C on N's site next to P on Si's site in Si2N2O (space group Cmc21) (charge +1, C1 symmetry) was studied in HSE06 at r²SCAN's lattice, where its bond length r(P–O) in the defect centre equals 1.557 Å and its bond length r(C–P) in the defect centre equals 1.733 Å.

A substitutional phosphorus impurity at the silicon site adjacent to oxygen at an interstitial site (P_Si–O_i) in 4H-carborundum (4H host, defect with charge -1 and Cs point-group symmetry) was studied in HSE06 at r²SCAN's lattice, where its bond length r(P–O) in the defect centre equals 1.775 Å.